Calculated properties

Within PET-MAD-S 1.6 (machine-learned potential), TiNbRu2 in P4/mmm is found to have a frequency of the lowest Γ-point optical mode (negative values denote imaginary frequencies) of 124.8 1/cm. Within HSE06@PBE, K4Li2AsP in Amm2 (+3% biaxial strain in the (001) plane, other dimensions held) is found to have a theoretical bandgap of 1.19 eV. Within MACE-MPA-0 (machine-learned potential), Li4MgPbO4 in C2/m is found to have a formation energy per atom of -1.79 eV atom⁻¹. GaAlSb2 in P3m1 (+2% biaxial strain in the (11-20) plane) was studied in PBEsol, where its cell volume per atom equals 29.8 Å^3/atom. Experiment gives MgSiO3 (enstatite, Pbca) at ambient pressure a band gap of 8.8 eV (300 K, normal-incidence specular reflectance). magnesium metasilicate in C2/m (at 6 GPa) was studied in PBE0@PBE, where its theoretical minimum direct band gap equals 7.696 eV. tetragonal strontium carbide in I4/mmm was studied in PBEsol, where its frequency of the lowest Γ-point optical mode (negative values denote imaginary frequencies) equals 197.6 1/cm. zinc tin nitride in R3m was studied in PET-MAD-S 1.6 (machine-learned potential) (remark: without LO-TO splitting), where its maximum zone-center phonon frequency (no LO-TO splitting) equals 658 1/cm. Within PBE+SOC, Mo4Se7Te in Pm (remark: doubtful: it includes the strain energy of another functional's geometry) is found to have a formation energy per atom of -0.56 eV atom⁻¹.